Computed values

TiW4C5 (space group R-3m) by r²SCAN => cell volume per atom 10.2 Å3/atom